Calculated properties

Task: estimate the DFT-LDA result for the (101) surface of LaMn2Ge2 in I4/mmm (11.3 Å film).
Answer: net magnetic moment μ 0.90 μB/atom

Task: estimate the r²SCAN result for the (11-20) surface of FePtNi in P3m1 (5.3 Å film).
Answer: net magnetic moment μ 1.39 μB/atom

Task: estimate the GGA-PBE result for Co2FeWP2 (1 0 0) in Pmn2_1 (7.2 Å film).
Answer: net magnetic moment μ 0.31 μB/atom

Q: What does BLYP give for Al2Co in P-3m1?
A: The net magnetic moment μ is 0.16 μB/atom.

Q: What does GGA-PBEsol give for bcc Fe in Im-3m?
A: The net magnetic moment μ is 2.16 μB/atom.
Measurements on it find a saturation moment per atom of 2.2 μB (bcc, 0 K).

Task: estimate the GGA-PBEsol result for AlCuCoW (1 1 0) in P4mm (7.9 Å film).
Answer: net magnetic moment μ 0.19 μB/atom

Task: estimate the WC result for ZnCo (10-10) in P6_3/mmc (6.8 Å film).
Answer: net magnetic moment μ 0.69 μB/atom

Task: estimate the GGA-PBEsol result for a two-dimensional (2D) nanosheet of Cr4S3OBr4.
Answer: net magnetic moment μ 1.00 μB/atom

Task: estimate the GGA-PBEsol result for TiN in P-6m2.
Answer: net magnetic moment μ 0.21 μB/atom

Q: What does GGA-PBEsol give for PdFe (11-20) in R-3m (4.0 Å film)?
A: The net magnetic moment μ is 1.69 μB/atom.

Q: What does DFT-LDA give for RhIrSr2Ba2O8 in Amm2?
A: The net magnetic moment μ is 0.05 μB/atom.

Task: estimate the GGA-PBE result for NiFe2Ru (1 1 0) in P4/mmm (8.4 Å film).
Answer: net magnetic moment μ 1.66 μB/atom